{"formula": "ScTaO4 (scandium orthotantalate)", "sg": "P2_1/c, no. 14", "case": "N_O defect (next to 1 Sc and 2 Ta), 1 in 24", "xc": "DFT (r2SCAN)", "net μ_spin per cell [μ_B]": 1, "largest on-site spin moment [μ_B]": 0.539}
{"formula": "Be4ZnCd3S2Te6", "sg": "Fmm2", "xc": "DFT (PBEsol)", "me* [m_0]": 0.19}
{"formula": "NiPRh", "sg": "P4/nmm, no. 129", "xc": "r2SCAN+rVV10", "cell volume per atom [Å^3/atom]": 11.7}
{"formula": "PdTaV4", "sg": "Cmmm, no. 65", "xc": "MACE-MPA-0 (machine-learned potential)", "formation energy [eV atom⁻¹]": -0.07}